BiSbSeTe2 (R3m) was studied in rev-vdW-DF2, where its formation energy per atom equals -0.24 eV per atom.